Calculated properties

Zn<sub>4</sub>Co<sub>3</sub>Fe (P4/mmm) by r²SCAN => DOS within ~0.2 eV of E<sub>F</sub> 0.413 states/eV per atom, spin polarization ratio near the Fermi energy -19.15 %, maximum atom-resolved spin moment 2.726 Bohr magnetons
PtMn<sub>3</sub> (Pm-3n) by LAK => DOS within ~0.2 eV of E<sub>F</sub> 0.667 states/eV per atom, spin polarization ratio near the Fermi energy -57.77 %, maximum atom-resolved spin moment 3.945 Bohr magnetons [lab value: PtMn3 (Cu3Au type, Pm-3m): ordered moment = 3 μB (for Mn, 77 K, atomically ordered)]
AlNbN (P4/nmm) by HSE => DOS within ~0.2 eV of E<sub>F</sub> 0.297 states/eV per atom
CdNi<sub>4</sub>Hf (F-43m) by GGA-PBEsol => DOS within ~0.2 eV of E<sub>F</sub> 0.705 states/eV per atom, Hill shear modulus 85.86 GPa, modulus of elasticity (Hill average) 223.8 GPa, elastic stiffness constant C<sub>11</sub> 281.9 GPa, elastic stiffness constant C<sub>12</sub> 143.6 GPa, elastic stiffness constant C<sub>44</sub> 99.19 GPa